Q: What does transition-state theory on ωB97M-V//PBE0-D3(BJ) give for the gas-phase reaction Zr(nPr)(OMe)3 → ZrH(OMe)3 + propene (remark: not checked against measurements)?
A: The log10 of the high-pressure rate constant in s⁻¹ (200 °C) is -1.4, the log10 of the high-pressure rate constant in s⁻¹ (300 °C) is 1.1 and the log10 of the high-pressure rate constant in s⁻¹ (400 °C) is 2.9.

Task: estimate the binary-encounter-Bethe (BEB) theory on Hartree-Fock orbitals with an ωB97M-V threshold result for gaseous pyrazine (remark: not checked against measurements).
Answer: total electron-impact ionization cross section at 70 eV 10.8 Å², total electron-impact ionization cross section at 100 eV 10.7 Å², total electron-impact ionization cross section at 200 eV 8.75 Å², total electron-impact ionization cross section at 500 eV 5.24 Å² and total electron-impact ionization cross section at 1000 eV 3.20 Å²

Q: What does r2SCAN+rVV10 give for a zero-bias junction of FE Hf0.5Zr0.5O2(001) (Pca2_1) with Ti-terminated TiN(111) on both sides (10 cation planes thick, ordered alloy, rock-salt TiN strained to fit the film, abrupt single-domain model, polarization counted from cubic fluorite, at the interface that the polarization points away from) (remark: not checked against measurements; the film became distorted at an interface)?
A: The areal density of contacts from the film's Hf to the electrode's Ti is 13.9 per nm², the shortest length of contacts from the film's Hf to the electrode's Ti is 2.93 Å and the mean length of contacts from the film's Hf to the electrode's Ti is 3.46 Å.

Task: estimate the scalar-relativistic Hartree-Fock result for an isolated pair of neutral F and Ta atoms (lowest electronic state found, head-on collision, by centre-of-mass energy) (remark: not checked against measurements).
Answer: distance of closest approach (at 300 eV) 0.694 Å, distance of closest approach (at 1000 eV) 0.4926 Å and distance of closest approach (at 3000 eV) 0.3367 Å

Q: What does rev-vdW-DF2 give for the overall reaction Mo(CH2CHCHCH2)3(g) + 3 CH3OH(g) → Mo(s) + 6 C2H4(g) + 3 HCHO(g) (remark: this method missed its lab check, putting depositions too far uphill)?
A: The electronic reaction energy is 3.70 eV, the reaction free energy with each gas at 1 bar (200 °C) is -0.89 eV, the reaction free energy with each gas at 1 bar (300 °C) is -1.73 eV and the reaction free energy with each gas at 1 bar (400 °C) is -2.55 eV.

Q: What does r2SCAN+rVV10 give for polar orthorhombic (Pca21) HfO2 with Mg on 3.12% of the cation sites and compensating vacancies on 1.56% of the O sites ((111) film at +3% biaxial strain, one quasi-random Hf31MgO63 cell, uniform polarization reversal with the polar and spacer layers swapping roles) (remark: this method missed its lab check; another path to the same state is lower; real films switch at far lower fields)?
A: The intrinsic coercive field from the path's steepest slope (forward) is 11.1 MV/cm and the intrinsic coercive field from the path's steepest slope (backward) is 9.6 MV/cm.

Task: estimate the r2SCAN meta-GGA result for V_In-mediated Zr_In diffusion in bixbyite indium(III) oxide in Ia-3 (path: the lowest for long-range travel, charge -2) (remark: a rival form or path lies close; not checked against measurements).
Answer: migration volume (positive if pressure raises the barrier) -3.7 Å³, slope of the migration barrier with tensile biaxial strain in the (001) plane (minimum over orientations) -107 meV/%, slope of the migration barrier with tensile biaxial strain in the (001) plane (maximum over orientations) 156 meV/%, slope of the migration barrier with tensile strain under uniaxial stress along [110] (minimum over orientations) -71 meV/% and slope of the migration barrier with tensile strain under uniaxial stress along [110] (maximum over orientations) 119 meV/%

Task: estimate the PBEsol (partly with r2SCAN force constants) + T-matrix and Boltzmann transport result for the Sn_Al defect in aluminum nitride (AlN) (direction-averaged, q = -1, n_def = 1e20 cm⁻³, carrier-phonon scattering not included) (remark: the same calculation in r2SCAN missed its lab check on dopants that give free carriers; the defect's scattering is probably a little low).
Answer: lattice thermal conductivity at 300 K (free paths limited by boundaries to 20 nm) 25.3 W/(m K), lattice thermal conductivity at 300 K (free paths limited by boundaries to 100 nm) 47.0 W/(m K) and lattice thermal conductivity at 300 K (free paths limited by boundaries to 1000 nm) 64.6 W/(m K)

Task: estimate the HSE06 on r2SCAN geometries result for an In atom (bonded to 6 O; 3.61 Å from the defect) at an O vacancy (charge 0; the missing O was bonded to 2 In and 1 Ga; nearest metals Ga at 1.6 Å, In at 2.2 Å, In at 2.6 Å, Ga at 3.0 Å and In at 3.6 Å) in amorphous In-Ga oxide (In:Ga = 3:1) (remark: such values missed their lab check, which had only other elements; a learned potential made the glass).
Answer: quadrupole coupling C_Q of ¹¹⁵In -107 MHz

Q: What does r2SCAN meta-GGA give for a vacancy of Hf next to interstitial H in monoclinic HfO2 in P21/c (charge -1) (remark: such values missed their lab check, which had only other elements; the frozen core may make Hf's shifts 10 to 20% too large)?
A: The initial-state Hf 4f binding-energy shift from the perfect crystal (one atom 3.0 Å from the defect's centre) is 0.10 eV, the initial-state Hf 4f binding-energy shift from the perfect crystal (one atom 3.3 Å from the defect's centre) is -0.44 eV, the initial-state Hf 4f binding-energy shift from the perfect crystal (one atom 3.4 Å from the defect's centre) is -0.11 eV, the initial-state Hf 4f binding-energy shift from the perfect crystal (one atom 3.6 Å from the defect's centre) is -0.35 eV, the initial-state Hf 4f binding-energy shift from the perfect crystal (one atom 3.7 Å from the defect's centre) is -0.13 eV and the initial-state Hf 4f binding-energy shift from the perfect crystal (one atom 3.9 Å from the defect's centre) is -0.29 eV.

Q: What does harmonic transition-state theory on r2SCAN+rVV10//rev-vdW-DF2 give for the reaction Ru(C6H6)* → Ru(cyclo[CCHCHCHCHCH])* + H* on Ru(10-11) (remark: the same calculation in rev-vdW-DF2 missed its lab check on barriers)?
A: The log10 of the forward rate constant in s⁻¹ (200 °C) is 5.9, the log10 of the forward rate constant in s⁻¹ (300 °C) is 7.2, the log10 of the forward rate constant in s⁻¹ (400 °C) is 8.2 and the log10 of the backward rate constant in s⁻¹ (300 °C, per site at unit coverages) is 3.6.

Q: What does rev-vdW-DF2 give for the band of the Si-N stretch of NH2 bonded to Si (mixed with the motion of the slab's own bonds; rock of NH2 bonded to Si; 2 modes per cell) at the reacting site before the step N-H* + HfCl4 → N-HfCl3* + HCl on alpha-cristobalite SiO2 (101) surface carrying 4.9 × 10¹⁴ NH2/cm² (1.6 nm² surface cell) (remark: not checked against measurements; one of several forms of this termination)?
A: The infrared intensity (per cell, field normal to the surface) is 69 km/mol.